[r2SCAN] Cd3O7Zn4 (#8), point defect Y_Zn (site 4 of 4), 1 out of 8: lattice constant a = 14.89 Å, lattice constant b = 3.387 Å, lattice constant c = 8.381 Å, mean distance from the doped site to its 4 nearest neighbours = 2.149 Å, change in volume per atom = 3.928 %